Crystal & Space group & Functional & Remark & net spin moment [Bohr magnetons per atom] \\
\hline
SbTeI & C2/m & r2SCAN+rVV10 & - & 0.00 \\
Y$_{5}$Se$_{7}$ & C2/m & DFT (PBEsol) & - & 0.00 \\
Fe5SiO8 & R3m & r2SCAN+U & - & 0.86 \\
KOsF$_{6}$ & R-3 & r2SCANh & the magnetic order is undecided & 0.00 \\
RbAg$_{2}$AsO$_{4}$ & I-42m & DFT (r2SCAN) & - & 0.00 \\
ordered HgSn$_{0.5}$Ge$_{0.5}$P$_{2}$ & I-4 & DFT (r2SCAN) & - & 0.00 \\
AgGa$_{3}$As$_{2}$Se$_{2}$ & P-4m2 & hybrid DFT (HSE06) & - & 0.00 \\
ScGaO$_{3}$ & P6$_{3}$cm & r2SCAN+rVV10 & - & 0.00 \\
Dy2TeSe2 & Immm & r2SCAN+rVV10 & 4f moments left out & 0.00 \\
MgBeTe2 & I-42d & r2SCAN+rVV10 & - & 0.00 \\
lukkulaisvaaraite (Ag$_{2}$Pd$_{14}$Te$_{9}$) & - & DFT (r2SCAN) & - & 0.00 \\
Ni$_{3}$Sb & Pmmn & DFT (r2SCAN) & - & 0.00 \\
Tl$_{2}$TeI$_{6}$ & P2$_{1}$/c & r2SCAN+rVV10 & - & 0.00 \\
Zn$_{3}$Al$_{4}$Cr$_{2}$O$_{12}$ & C2/m & r2SCAN+U & - & 0.00 \\
LuGaO$_{3}$ & P6$_{3}$cm & PBE0 & - & 0.00 \\
Li$_{3}$MgGe & Cmcm & r2SCAN+rVV10 & - & 0.00 \\